DFT results

BEEF-vdW run on C20H16Br4InS8Se8 (space group P-1, no. 2), 1 GPa finished: density of states within about 0.4 eV of the Fermi level = 0.067 states/eV per atom
DFT-r2SCAN run on Co5 Ir1 Ti6 (space group Immm, no. 71), +2% strain along the [010] axis, no transverse cell relaxation finished: density of states within about 0.4 eV of the Fermi level = 0.643 states/eV per atom, spin polarisation near the Fermi level = 64.62 %, largest spin moment on one atom = 1.500 μB, energy relative to the unstrained cell = 4.615 meV/atom, uniaxial stress, positive in tension = 5.327 GPa
BEEF-vdW run on IrNi12Ga3 (space group P4/mmm) finished: density of states within about 0.4 eV of the Fermi level = 1.074 states/eV per atom, spin polarisation near the Fermi level = -19.05 %, largest spin moment on one atom = 0.618 μB
r²SCAN+rVV10 run on Ag1 Cu1 Ni8 Sn2 (space group P3m1, no. 156) finished: density of states within about 0.4 eV of the Fermi level = 1.014 states/eV per atom
DFT-HSE06 run on AgPdAu2In (space group P3m1), on the lattice of CoPdAu2In finished: density of states within about 0.4 eV of the Fermi level = 0.276 states/eV per atom
DFT (LDA) run on Al1 Ga3 S4 Sn4 (space group Pm, no. 6) (remark: doubtful: the cell's symmetry or starting geometry may have kept it from a lower structure) finished: density of states within about 0.4 eV of the Fermi level = 0.367 states/eV per atom
GAM run on Co5 Pd2 (space group Immm, no. 71), collinear AFM, moments changing sign from one (110) plane to the next finished: density of states within about 0.4 eV of the Fermi level = 1.581 states/eV per atom, largest spin moment on one atom = 1.834 μB
DFT-r2SCAN run on Ge1 Ni4 Si3 Zr3 (space group Imm2, no. 44), -3% biaxial (001) strain at constant perpendicular cell length finished: density of states within about 0.4 eV of the Fermi level = 0.349 states/eV per atom, energy relative to the unstrained cell = 37.55 meV/atom, mean in-plane stress, positive in tension = -15.10 GPa
DFT-HSE06 run on Se6 Te4 W5 (space group P-3m1, no. 164), at the lattice parameters of Pt5Se6Te4 finished: density of states within about 0.4 eV of the Fermi level = 0.574 states/eV per atom
DFT-PBEsol run on MnFe3Ni12 (space group P4/mmm), +1% uniaxial strain along [110] finished: density of states within about 0.4 eV of the Fermi level = 0.843 states/eV per atom, spin polarisation near the Fermi level = -38.71 %, largest spin moment on one atom = 3.229 μB, energy relative to the unstrained cell = 0.939 meV/atom, uniaxial stress, positive in tension = 2.817 GPa
DFT-PBEsol run on As1 Cu3 S4 (space group Amm2, no. 38) (remark: doubtful: it relaxed to a cell whose proportions differ from the given one's by over 8%) finished: density of states within about 0.4 eV of the Fermi level = 0.523 states/eV per atom, energy relative to the I-42m order = 70.48 meV/atom
vdW-DF-cx run on Cu6 Nb1 Ti5 (space group Immm, no. 71), at the lattice parameters of Ti5NbIr6 finished: density of states within about 0.4 eV of the Fermi level = 1.086 states/eV per atom
vdW-DF-C09 run on Al6 Co2 Pt1 Rh2 Ru1 (space group Pmm2, no. 25) finished: density of states within about 0.4 eV of the Fermi level = 0.348 states/eV per atom
DFT-r2SCAN run on Ba6Bi3N2 (space group I4/mmm), -1% uniaxial strain along [110] finished: density of states within about 0.4 eV of the Fermi level = 1.184 states/eV per atom, energy relative to the unstrained cell = 0.417 meV/atom, uniaxial stress, positive in tension = -0.426 GPa
DFT-r2SCAN run on Al1 Mg1 Zr6 (space group Cmmm, no. 65), P4/mmm configuration finished: density of states within about 0.4 eV of the Fermi level = 0.878 states/eV per atom
PBEsol+D3 run on Ga2SbPAs2 (space group P3m1), on the lattice of Ga2AlPAs2 finished: density of states within about 0.4 eV of the Fermi level = 0.235 states/eV per atom
HISS run on Hf3 Ru4 Zr1 (space group Pmmm, no. 47) finished: density of states within about 0.4 eV of the Fermi level = 0.128 states/eV per atom
MS-B86bl run on Ga3B5N6As2 (space group Pmm2) finished: density of states within about 0.4 eV of the Fermi level = 0.213 states/eV per atom
DFT-r2SCAN run on Al5 Ga3 Rh6 (space group Pm, no. 6) finished: density of states within about 0.4 eV of the Fermi level = 0.407 states/eV per atom
DFT-r2SCAN run on Pb6Hg2TeSSe6 (space group I4mm) finished: density of states within about 0.4 eV of the Fermi level = 0.209 states/eV per atom
DFT-PBEsol run on Cu1 Mn1 Zr2 (space group Immm, no. 71), under biaxial strain of -3% in the (001) plane finished: density of states within about 0.4 eV of the Fermi level = 0.860 states/eV per atom, energy relative to the unstrained cell = 18.02 meV/atom, mean in-plane stress, positive in tension = -5.774 GPa
DFT-PBEsol run on Al3 Hf1 Rh8 (space group P3m1, no. 156) finished: density of states within about 0.4 eV of the Fermi level = 0.827 states/eV per atom
DFT-PBEsol run on La1 Sc4 Zn1 (space group Pmma, no. 51) finished: density of states within about 0.4 eV of the Fermi level = 1.724 states/eV per atom
MS1 run on C6 Ti2 V3 W1 (space group P-3m1, no. 164) finished: density of states within about 0.4 eV of the Fermi level = 0.423 states/eV per atom